Calculated properties

We ran PBE0-D4//rev-vdW-DF2 on gaseous TaCl5 in the saturated vapor over solid Ta2Cl10 (molecular crystal, space group C2/m, 3 formula units per primitive cell) (remark: the same calculation in rev-vdW-DF2 missed its lab check on differences between like compounds; melting and decomposition are ignored) and found that its mole fraction x at the 1 Torr vapor-pressure temperature is 1.

We ran PBE0-D4//rev-vdW-DF2 on gaseous InC12H27O3 in the saturated vapor over solid In2(OtBu)6 (molecular crystal, space group P-1, 1 formula unit per primitive cell, an ordered model of a disordered crystal) (remark: the same calculation in rev-vdW-DF2 missed its lab check on differences between like compounds; melting and decomposition are ignored; this method overstates metal-organics' vapor pressures, on average over tenfold; a very soft mode may overstate the entropy and pressure) and found that its mole fraction x at the 1 Torr vapor-pressure temperature is 5.7e-10.

When gaseous AlC6H16N in the saturated vapor over solid Al2(NiPr2)2H4 (molecular crystal, SG C2/c, 2 f.u./primitive cell) is calculated with r2SCAN+rVV10//rev-vdW-DF2 (remark: the same calculation in rev-vdW-DF2 missed its lab check on differences between like compounds; melting and decomposition are ignored; a very soft mode may overstate the entropy and pressure), the mole fraction x at the 1 Torr vapor-pressure temperature is 9.3e-05.

We ran r2SCAN-D4//rev-vdW-DF2 on gaseous Mn2(CO)10 in the saturated vapor over solid Mn2(CO)10 (molecular crystal, SG C2/c, 2 f.u./primitive cell) (remark: the same calculation in rev-vdW-DF2 missed its lab check on differences between like compounds; melting and decomposition are ignored; this method overstates metal-organics' vapor pressures, on average over tenfold) and found that its mole fraction x at the 1 Torr vapor-pressure temperature is 1.

When gaseous Ga2(C2H6NO)2(Me)4 in the saturated vapor over solid Ga2(C2H6NO)2(Me)4 (C2H6NO has SMILES CN(C)[O-]) (molecular crystal, SG P21/c, 2 f.u./primitive cell) is calculated with r2SCAN+rVV10//rev-vdW-DF2 (remark: the same calculation in rev-vdW-DF2 missed its lab check on differences between like compounds; melting and decomposition are ignored), the mole fraction x at the 1 Torr vapor-pressure temperature is 1.

We ran rev-vdW-DF2 on gaseous CuC10H21N2 in the saturated vapor over solid Cu2(C10H21N2)2 (C10H21N2 has SMILES CCC(C)N=C(C)[N-]C(C)CC) (disordered molecular crystal modeled as ordered, space group C2/c, 2 formula units in the primitive cell) (remark: this method missed its lab check on differences between like compounds; melting and decomposition are ignored; this method overstates metal-organics' vapor pressures, on average over tenfold; the crystal's structure is less sure, from a coarse mesh; a very soft mode may overstate the entropy and pressure; this functional's sublimation energies depend on the pseudopotentials) and found that its mole fraction x at the 1 Torr vapor-pressure temperature is 2.2e-17.

We ran rev-vdW-DF2 on gaseous InI3 in the saturated vapor over solid In2I6 (hypothetical molecular crystal isostructural with its gallium counterpart, space group P21/c, 2 formula units per primitive cell) (remark: this method missed its lab check on differences between like compounds; melting and decomposition are ignored; the real compound may be bridged, and far less volatile; this functional's sublimation energies depend on the pseudopotentials) and found that its mole fraction x at the 1 Torr vapor-pressure temperature is 0.58.

When gaseous NbF5 in the saturated vapor over solid Nb4F20 (molecular solid, C2/m, 1 f.u. per primitive cell) is calculated with PBE0-D4//rev-vdW-DF2 (remark: the same calculation in rev-vdW-DF2 missed its lab check on differences between like compounds; melting and decomposition are ignored), the mole fraction x at the 1 Torr vapor-pressure temperature is 0.0044.

When gaseous W4Cl16S4 in the saturated vapor over solid W4Cl16S4 (molecular crystal, SG P21/c, 2 f.u./primitive cell) is calculated with PBE0-D4//rev-vdW-DF2 (remark: the same calculation in rev-vdW-DF2 missed its lab check on differences between like compounds; melting and decomposition are ignored), the mole fraction x at the 1 Torr vapor-pressure temperature is 1.9e-19.